Simulation summary

SrNb6O16 (space group Amm2) was studied in r2SCAN meta-GGA, where its refractive index for light polarized along the a axis equals 2.610, its nb equals 2.243 and its index of refraction for c-polarized light equals 2.311. MgCdTe2 (space group Amm2) was studied in r2SCAN meta-GGA, where its refractive index for light polarized along the a axis equals 2.502, its nb equals 2.442 and its index of refraction for c-polarized light equals 2.362. indium niobate (space group Pnc2) was studied in r2SCAN meta-GGA, where its refractive index for light polarized along the a axis equals 2.225, its nb equals 2.244 and its index of refraction for c-polarized light equals 2.116. Within r2SCAN and r2SCAN+rVV10, AgBi2SbS6 (space group R3) is found to have a n (E ⊥ c) of 3.367 and an index of refraction for c-polarized light of 3.182. BiCd4O(BO3)3 (space group Cm) was studied in r2SCAN meta-GGA, where its index of refraction (polarization at polar angle 25° from z, azimuth 180° from x) equals 1.973, its nb equals 2.004 and its index of refraction (polarization at polar angle 65° from z, azimuth 0° from x) equals 2.020. Within r2SCAN meta-GGA, Ag3Ga2AlSe6 (space group I-4) is found to have a n (E ⊥ c) of 2.683 and an index of refraction for c-polarized light of 2.641. MgCdS2 (space group R3m) was studied in r2SCAN meta-GGA, where its n (E ⊥ c) equals 2.132 and its index of refraction for c-polarized light equals 2.121. GeP2Se6 (space group R3) was studied in r2SCAN meta-GGA, where its n (E ⊥ c) equals 3.355 and its index of refraction for c-polarized light equals 2.633. calcium hexafluorophosphate (space group P-4m2) was studied in r2SCAN meta-GGA, where its n (E ⊥ c) equals 1.365 and its index of refraction for c-polarized light equals 1.361. Within r2SCAN and r2SCAN+rVV10, In2S3 (space group I41md) is found to have a n (E ⊥ c) of 2.118 and an index of refraction for c-polarized light of 2.085. When In2S3 (γ, P-3m1) is measured, the refractive index is 2.84 (300 K, Sb-doped) and the refractive index is 3.06 (300 K, As-doped). Pb7Cl2F12 (space group P-6) was studied in r2SCAN meta-GGA, where its n (E ⊥ c) equals 1.906 and its index of refraction for c-polarized light equals 1.948. Within r2SCAN meta-GGA, Zn2NCl (space group Pna21) is found to have a refractive index for light polarized along the a axis of 2.056, a nb of 2.092 and an index of refraction for c-polarized light of 2.104. MgGa2SiAs4 (space group I-42m) was studied in r2SCAN meta-GGA, where its n (E ⊥ c) equals 3.195 and its index of refraction for c-polarized light equals 3.248. CaLaMgTaO6 (space group Pc) was studied in r2SCAN meta-GGA, where its index of refraction (polarization at polar angle 22° from z, azimuth 180° from x) equals 2.027, its nb equals 2.036 and its index of refraction (polarization at polar angle 68° from z, azimuth 0° from x) equals 2.054. SrSn3Se4 (space group Pm) was studied in r2SCAN and r2SCAN+rVV10, where its index of refraction (polarization at polar angle 5° from z, azimuth 180° from x) equals 3.380, its index of refraction (polarization at polar angle 85° from z, azimuth 0° from x) equals 3.673 and its nb equals 3.886. Within r2SCAN and r2SCAN+rVV10, ABBF (space group R3) is found to have a n (E ⊥ c) of 1.517 and an index of refraction for c-polarized light of 1.443.